First-principles data

TiNbN in P3m1
functional: DFT (r2SCAN)
atomic volume: 12.9 Å^3/atom

C4SBr4 in Pc
functional: r2SCAN+rVV10
energy separation between the two highest valence bands: 0.00 eV